{"formula": "Na5Cd2As3", "sg": "I4/mmm", "case": "Ba substituting for Na (11-fold site), 20% Ba", "xc": "r2SCAN", "lattice parameter a [angstrom]": 4.971, "c-axis lattice parameter [angstrom]": 21.51, "average bond length at the dopant site (11 nearest neighbors) [angstrom]": 3.409, "change in cell volume per atom [%]": 13.25}